Computed values

SnMgO2 in P4mm; DFT-r2SCAN (remark: doubtful: it includes the strain energy of another functional's geometry); formation energy: -2.0 eV per atom
Pt3Co3Fe2 in P-4m2, (001) biaxial strain, ε = -0.8%; AM05; density of states within about 0.2 eV of the Fermi level: 0.893 states/eV per atom; spin polarisation near the Fermi level: -42.00 %; largest spin moment on one atom: 2.908 μB; energy relative to the unstrained cell: 1.539 meV/atom; mean in-plane stress, positive in tension: -2.502 GPa
PbSi5C3Ge3 in P3m1; DFT-PBE; density of states within about 0.4 eV of the Fermi level: 0.152 states/eV per atom
AsTaF8 in Cmmm; HSE06@PBE; theoretical band gap: 4.3 eV
WS2, 2D sheet; DFT-PBEsol; ionization energy: 5.7 eV
ordered Mg0.5Zn0.5I2 in P2/m; PBEsol+D3; theoretical smallest direct gap: 2.558 eV
SrI2 in Pnma; HSE06@PBE; theoretical band gap: 4.7 eV
Ga4TeSeS2, sheet, +4% biaxial strain in its plane; DFT (LDA) (remark: doubtful); ionization energy: 6.0 eV
AgMo in Cmmm, under uniaxial strain of +2.4% in the [100] direction; DFT-r2SCAN; density of states within about 0.2 eV of the Fermi level: 0.648 states/eV per atom; mean Fermi velocity: 6.148 10⁵ m/s
Hf2BaSrO6 in P4/mmm; SevenNet-0+D3(BJ) (machine-learned potential); volume: 14 Å³ per atom
Nb2Zr2TiN5 in R-3m; DFT-PBEsol; density: 7.515 g/cm³; mean distance to the nearest neighbour: 2.193 Å; lattice constant a: 3.117 Å; lattice constant c: 38.30 Å; mean distance from the Nb site to its 6 nearest neighbours: 2.202 Å
ordered Na0.75Li0.25Br in P-43m; PW91; volume: 34 Å³ per atom
AgLi4Cl5 in R-3m; DFT-PBE; hole mass (harmonic mean over directions): 2.869 m_e
Al2YScO6 in R32, pressurized to 3 GPa; DFT-PBEsol; volume: 10 Å³ per atom
double perovskite WZnSr2O6 in P21/c, under uniaxial strain of +0.75% in the [010] direction; optB88-vdW (remark: doubtful); electron effective mass: 1.96 electron masses
Sn2Si4C5Ge in Pm, under uniaxial strain of -1% in the [100] direction; DFT-PBE; theoretical band gap: 0.0 eV
SnCuAuAg in P3m1; revTPSS (remark: doubtful: it includes the strain energy of another functional's geometry); formation energy: 0.1 eV per atom
zinc-blende CdS; PET-OMAD-S (machine-learned potential); shear modulus (Hill average): 16.51 GPa; Young's modulus (Hill average): 45.37 GPa; elastic constant C11: 72.12 GPa; elastic constant C12: 53.97 GPa; elastic constant C44: 24.63 GPa; vs expt.: CdS (P63mc): shear modulus 15 GPa, Young's modulus 42 GPa
Zn2SnS3 in P3m1; DFT-PBEsol; formation energy: -0.6 eV per atom
Al3Ga4P7 in R3m, (0001) biaxial strain, ε = -1%; DFT-PBE; volume: 21 Å³ per atom
Ti2HfBaO7 in Imma, pressurized to 4 GPa; DFT-HSE06; theoretical smallest direct gap: 4.133 eV
Ti2ZrN3 in Immm; PBEsol+SOC (remark: doubtful: it includes the strain energy of another functional's geometry); formation energy: -1.9 eV per atom
VS2 in R-3m; rev-vdW-DF2; resistivity times mean free path, ρλ (in the basal plane): 9.862 10⁻¹⁶ Ω m²; resistivity times mean free path, ρλ (along c): 35.74 10⁻¹⁶ Ω m²
Co2GeS2Se in P21; PBE+U (remark: doubtful: the gap is so narrow that the bands may be crossed or inverted); theoretical smallest direct gap: 0.473 eV
VNb2CN2 in P-3m1; SevenNet-0 (machine-learned potential) (remark: without LO-TO splitting); highest zone-center phonon: 555 cm⁻¹
PbCdS2 in R-3m; DFT-HSE06; theoretical band gap: 1.4 eV
Ir4TiNb in F-43m; DFT-PBEsol; volume: 16 Å³ per atom
Ca8Sb4OH2 in I4/mmm; MACE-MPA-0 (machine-learned potential); bulk modulus: 44 GPa
SnZnCu2STe3 in P1, uniaxial [001] strain of -3.6%, laterally clamped; DFT-PBEsol; energy relative to the unstrained cell: 10.56 meV/atom; uniaxial stress, positive in tension: -3.645 GPa
W in Im-3m; DFT-PBEsol; density of states within about 0.2 eV of the Fermi level: 0.450 states/eV per atom; mean Fermi velocity: 8.220 10⁵ m/s; shear modulus (Hill average): 157.2 GPa; Young's modulus (Hill average): 406.6 GPa; elastic constant C11: 547.5 GPa; elastic constant C12: 216.8 GPa; vs expt.: shear modulus 161 GPa (approximate value), Young's modulus 411 GPa (fiber), C11 522.7 GPa (bcc, 298 K), C12 198 GPa (bcc, single crystal, 298 K)
MnCuV2O7 in C2; SevenNet-l3i5 (machine-learned potential); volume: 13 Å³ per atom
HgK6Te4 in P63mc; PW91 (remark: doubtful: it includes the strain energy of another functional's geometry); formation energy: -0.9 eV per atom